First-principles data

ordered W$_{0.5}$Mo$_{0.5}$O$_{3}$, two-dimensional (2D) nanosheet, +1.5% equibiaxial in-plane strain by PBE -> mean distance to the closest neighbouring atom 1.815 Å, separation of the outermost nuclei along the surface normal 6.379 Å, shortest Mo–X distance (X in the first shell) 1.672 Å, longest center-to-vertex distance in the Mo coordination polyhedron 1.672 Å
BiSb$_{3}$Te$_{6}$, two-dimensional (2D) nanosheet, +0.5% equibiaxial in-plane strain by PBEsol -> mean distance to the closest neighbouring atom 3.006 Å, separation of the outermost nuclei along the surface normal 7.363 Å, shortest Sb–X distance (X in the first shell) 2.939 Å, longest center-to-vertex distance in the Sb coordination polyhedron 3.188 Å